AgH4WNS4 [I-4]
functional: MACE-MPA-0+D3(BJ) (machine-learned potential)
remark: without LO-TO splitting
top zone-centre optical mode: 3221 cm⁻¹

AuNa3O [Pm-3m]
functional: DFT (PBEsol)
volume per atom: 19 Å^3/atom

Ni2ZrTiO6 [R3]
functional: r2SCAN meta-GGA
hole effective mass (harmonic mean over directions): 1.760 m₀
highest zone-center phonon frequency of the computed cell: 677.8 cm⁻¹
maximum local spin moment: 1.674 μ_B
ΔE_mix vs. R-3 NiTiO3 and R-3 NiZrO3: -0.219 meV per atom

KTlRb2H4 [Cmmm]
functional: HSE06 hybrid DFT
volume per atom: 24 Å^3/atom

TaTl3Te4 [I-43m]
functional: DFT-LDA
formation energy: -0.2 eV atom⁻¹

AlZr2Mg [P4/mmm]
functional: r²SCAN+rVV10
remark: doubtful: it includes the strain energy of another functional's geometry
formation energy: -0.2 eV atom⁻¹

beta-Sn [I41/amd], -2% biaxial strain in the (110) plane
functional: r2SCAN meta-GGA
density of electronic states g(E) within roughly 0.2 eV on either side of the Fermi level: 0.435 states/eV per atom
mean Fermi velocity ⟨v_F⟩: 13.48 10⁵ m/s
Drude ħω_p (rms average over x, y and z): 9.181 eV
(ρλ)_avg over directions: 8.585 10⁻¹⁶ Ω m²
strain energy E_s: 7.707 meV per atom
average in-plane stress (tensile positive): -2.250 GPa

ordered Ba0.25Sr0.75NiSi [I4mm]
functional: DFT-LDA
density of electronic states g(E) within roughly 0.4 eV on either side of the Fermi level: 0.690 states/eV per atom